First-principles data

Compound; Space group; Theory; Result
AlGaCuPN4; I-4; r2SCAN; "modulus of elasticity in shear 116 GPa; tensile modulus 296 GPa"
ReTeS (100); F-43m; r²SCAN+rVV10; work function φ 4.8 eV
Pd2PtCuHg2; P3m1; r2SCAN; E_form -0.1 eV per atom
Bi2CuCoO6 (bismuth copper cobalt oxide); P2_1/c; r²SCAN+U+rVV10; ρ_calc 9.21 g/cc